PBEsol predicts that Cr₃Ge in Pm3̄n, #223 has a volumetric mass density of 8.18 g/cm^3, a signed distance to the hull of all other phases (positive above) of -145 meV per atom and a DOS at the Fermi level of 0.75 per eV per atom. Measurements on it find a density of 7.68 g/cm³ (cubic).
r²SCAN predicts that the (110) surface of Co2AlGe in Fm-3m has an E_vac − EF of 4.67 eV.
r2SCAN+rVV10 predicts that the (100) surface of chalcopyrite CdSnP2 in I-42d has an E_surf of 0.85 J m-2.
HSE06+D3 gives SiSe in Cmc2₁, #36 a K_HSE06 of 33 GPa, a HSE06 shear modulus G of 24 GPa and a HSE06 Young's modulus of 59 GPa.
r²SCAN predicts that LiSrN in P42/mmc has a ΔEf of -0.61 eV/atom.
HSE06 with spin-orbit coupling predicts that BiSbTe₂ in P3m1, #156 has a calculated band gap of 0.00 eV.
r²SCAN predicts that Zn5Al2S8 in I-4m2 has a cell volume per atom of 20.1 Å^3/atom.
r2SCAN+U gives CdFe(SO₄)₂ in C2/m, #12 a shear elastic modulus of 35 GPa and a modulus of elasticity of 90 GPa.